Calculated properties

| crystal | space group | theory | remark | computed minimum direct energy gap [eV] |
|---|---|---|---|---|
| orthorhombic Tb₃NS₃ | Pnma | HSE06 | 4f levels left out | 2.17 |